DFT results

PtAl2 [Fm-3m], fluorite-type structure, under a constant hydrostatic pressure of 4 GPa, in tension along [100], other stresses relaxed, stress and strain counted from the hydrostatic state by DFT-r2SCAN (remark: past the first instability in r2SCAN) => spacing of the Al-Al neighbours stretched most by the load at 25% strain in tension 3.655 Å, spacing of the Al-Al neighbours stretched most by the load at 27.5% strain in tension 3.728 Å, spacing of the Al-Al neighbours stretched most by the load at 30% strain in tension 3.801 Å, spacing of the Al-Al neighbours stretched most by the load at 32.5% strain in tension 3.874 Å, spacing of the Al-Al neighbours stretched most by the load at 35% strain in tension 3.947 Å, spacing of the Al-Al neighbours stretched most by the load at 37.5% strain in tension 4.020 Å